Calculated properties

cubic Ir (space group Fm-3m), freestanding 0.77-nm-thick (100)-oriented thin film, 4-monolayer film, J ∥ [001], 300 K
functional: PBEsol + non-self-consistent spin-orbit coupling on rescaled r2SCAN geometries
remark: not checked against measurements
conductance per unit width in the ballistic limit: 18.2 G₀/nm
ballistic Landauer conductance per cross-sectional area G/A: 1.84 ×10¹⁵ S/m²
ballistic G/A as a fraction of the bulk value: 0.945
bulk-normalized conductivity (CRTA, same τ as bulk): 0.617